DFT results

[r2SCAN+rVV10] ordered Cd2Sn2.5Ge0.5O8 (P-1), neutral O monovacancy (VO) (site 5 of 8), supercell size: 26 atoms, reference: pure elements (remark: doubtful: it includes the strain energy of another functional's geometry): E_form = 3.19 eV
[HSE12s] Al2 Nb1 O9 Sr3 (P-3m1), La replacing Sr (LaSr) (site 2 of 2), doped with 16.7% lanthanum: density of states within about 0.4 eV of the Fermi energy = 0.248 states/eV per atom
[PBEsol+DMFT] TiMn2O6 (P-31m), (10-10) surface, 4.1 Å film (remark: not the ground state): largest lasting magnetic moment of any d shell in the paramagnetic regime = 2.876 μB, max. d-shell μ_inst = 3.090 μB
[TM] B2 Ba2 O6 Sr1 (C2/m), neutral interstitial Li (Li(i)), supercell size: 33 atoms, reference: pure elements (remark: doubtful: it includes the strain energy of another functional's geometry): E_form = 1.31 eV